Simulation summary

compound; space group; system; experiment; functional; remark; result
rhombohedral Li4CuCl5; R3m; Pd substitutional on Li (Pd_Li) (site 3 of 4), 1 in 16; -; DFT-HSE06; doubtful; calculated maximum gap around the Fermi energy 1.786 eV
tetragonal BeCdSe2; I-42d; -; -; MVS; -; "calculated maximum gap around the Fermi energy 3.051 eV; calculated energy gap between occupied and unoccupied states 3.051 eV"
monoclinic In3Al4P6As; Cm; -; -; LMBJ; -; "calculated maximum gap around the Fermi energy 2.209 eV; calculated energy gap between occupied and unoccupied states 2.209 eV"
tetragonal InAlPAs; P-4m2; Cd substitutional on Al (Cd_Al), 25% Cd; -; DFT-HSE06; doubtful: the k-mesh, or the interpolation on it, may be too coarse; calculated maximum gap around the Fermi energy 1.288 eV
orthorhombic InGaPSb; I212121; neutral antisite Sb on the P sublattice (Sb_P), 32-atom cell; -; PBE0; -; "calculated maximum gap around the Fermi energy 1.489 eV; calculated energy gap between occupied and unoccupied states 1.489 eV"
HfSnPt2S8; P1; neutral S-on-Pt antisite (site 2 of 2), 24-atom cell; -; r2SCAN+D3(BJ); -; "calculated maximum gap around the Fermi energy 0.914 eV; calculated energy gap between occupied and unoccupied states 0.914 eV"
Na3TeH; Pm-3m; Bi substituting for Te, 1 in 8; -; PBEsol+D3(BJ); -; "calculated maximum gap around the Fermi energy 1.811 eV; calculated energy gap between occupied and unoccupied states 0.000 eV"
calcite-type FeBO3; -; Co substitutional on Fe (Co_Fe), 1 in 8; -; DD-RSH-CAM; doubtful: the run may have ended in a false, metastable or unconverged electronic or spin state; "calculated maximum gap around the Fermi energy 4.185 eV; calculated energy gap between occupied and unoccupied states 4.185 eV; net spin magnetic moment per cell 5 Bohr magnetons"
trigonal MgPb3Sn2Se6; P3m1; neutral Se-site vacancy (V_Se) (site 5 of 6), 36-atom cell; -; PBE0; -; "calculated maximum gap around the Fermi energy 0.990 eV; calculated energy gap between occupied and unoccupied states 0.990 eV"
zincite (ZnO); -; -; band gap 3.3 eV (adamantine, 300 K); DD-RSH-CAM; -; "calculated maximum gap around the Fermi energy 4.006 eV; calculated energy gap between occupied and unoccupied states 4.006 eV"
trigonal RbScFeCl6; P312; -; -; WC; -; "calculated maximum gap around the Fermi energy 1.481 eV; calculated energy gap between occupied and unoccupied states 0.073 eV"
monoclinic HgC4N2H4Br2; C2/m; neutral H-site vacancy (V_H), 26-atom cell; -; GW (G0W0 from r2SCAN); -; "calculated maximum gap around the Fermi energy 3.402 eV; calculated energy gap between occupied and unoccupied states 3.402 eV"
Sr3Bi2Se6; R-3m; -; -; HSE06+D3(BJ); -; "calculated maximum gap around the Fermi energy 1.283 eV; calculated energy gap between occupied and unoccupied states 1.283 eV"
wurtzite-stannite MgCu2SiS4; -; -; band gap 3.2 eV (orthorhombic); AM05; -; "calculated maximum gap around the Fermi energy 2.001 eV; calculated energy gap between occupied and unoccupied states 2.001 eV"
Al5P4Sb; Cm; Zn substituting for Al (site 5 of 5), 1 in 25; -; DFT-HSE06; -; "calculated maximum gap around the Fermi energy 0.742 eV; calculated energy gap between occupied and unoccupied states 0.000 eV"
InGaAl3Sb5; P1; -; -; DFT-HSE06; -; "calculated maximum gap around the Fermi energy 1.359 eV; calculated energy gap between occupied and unoccupied states 1.359 eV"